Formula & Space group & Case & Functional & Result \\
\hline
MgScPt2Ga2 & No. 164 & - & DFT (r2SCAN) & density of states N(E) averaged over approximately EF ± 0.2 eV 0.405 states/eV per atom \\
TiNiCo2 & No. 123 & - & DFT (PBEsol) & density of states N(E) averaged over approximately EF ± 0.2 eV 0.945 states/eV per atom; avg. Fermi velocity vF 2.384 10⁵ m/s; largest atomic spin magnetic moment 0.874 μB; MAE per atom (> 0 for easy axis) 0.026 meV/atom; MAE per unit volume (positive for easy-axis anisotropy) 0.370 MJ/m³; orbital moment m_orb of the most strongly magnetic element 0.049 μB \\
Sc4RuCo & No. 123 & - & optPBE-vdW & density of states N(E) averaged over approximately EF ± 0.2 eV 0.684 states/eV per atom; near-EF spin polarization 5.25 %; largest atomic spin magnetic moment 0.816 μB \\
Ag5Si & No. 38 & +2% uniaxial strain along [100] & SOGGA & density of states N(E) averaged over approximately EF ± 0.2 eV 0.313 states/eV per atom \\
Ag2CuIn2 & No. 12 & +3% biaxial strain in the (010) plane & WC & density of states N(E) averaged over approximately EF ± 0.2 eV 0.320 states/eV per atom \\
Br (bromine) & No. 71 & - & r²SCAN+D3(BJ) & density of states N(E) averaged over approximately EF ± 0.2 eV 0.536 states/eV per atom; avg. Fermi velocity vF 8.569 10⁵ m/s; energy difference ΔE with respect to the Cmce phase 125.4 meV/atom \\
cubic perovskite SrTaO3 & No. 221 & - & AM05 & density of states N(E) averaged over approximately EF ± 0.2 eV 0.225 states/eV per atom \\
Ti5W4Ir & No. 123 & - & hybrid DFT (HSE06) & density of states N(E) averaged over approximately EF ± 0.2 eV 0.951 states/eV per atom; arithmetic mean of the Voigt and Reuss shear moduli 54.07 GPa; E_VRH 149.8 GPa; C11 280.5 GPa; C12 212.4 GPa; C13 173.9 GPa \\
Sr2MgNbO6 & No. 12 & +3% biaxial strain in the (001) plane & v2-sregTM & density of states N(E) averaged over approximately EF ± 0.2 eV 0.650 states/eV per atom \\
Co2GaGe & No. 225 & on the lattice of Co2AlGe & DFT (PBEsol) & density of states N(E) averaged over approximately EF ± 0.2 eV 0.426 states/eV per atom; avg. Fermi velocity vF 4.545 10⁵ m/s; near-EF spin polarization 23.04 %; arithmetic mean of the Voigt and Reuss shear moduli 67.16 GPa; E_VRH 182.3 GPa; C11 295.8 GPa \\
V3Ru4Zn & R-3m & - & DFT (r2SCAN) & density of states N(E) averaged over approximately EF ± 0.2 eV 0.656 states/eV per atom; arithmetic mean of the Voigt and Reuss shear moduli 117.6 GPa; E_VRH 306.5 GPa; C11 417.5 GPa; C12 181.0 GPa; C13 179.9 GPa \\
TaNb3Co2Si4 & No. 5 & - & hybrid DFT (HSE06) & density of states N(E) averaged over approximately EF ± 0.2 eV 0.433 states/eV per atom \\
Y4Zn3Ga & No. 166 & +1.2% uniaxial strain along [1-100] & DFT (LDA) & density of states N(E) averaged over approximately EF ± 0.2 eV 0.966 states/eV per atom \\
LaBi2 & No. 65 & - & DFT (r2SCAN) & density of states N(E) averaged over approximately EF ± 0.2 eV 0.467 states/eV per atom \\
Sc6AlGaO2 & Fmmm & -0.5% uniaxial strain along [010] & DFT (PBEsol) & density of states N(E) averaged over approximately EF ± 0.2 eV 0.570 states/eV per atom; energy relative to the unstrained structure 0.251 meV/atom; uniaxial stress σ (positive in tension) -1.012 GPa \\
Zr5S4 & No. 87 & at 20 GPa & vdW-DF3-opt2 & density of states N(E) averaged over approximately EF ± 0.2 eV 0.469 states/eV per atom \\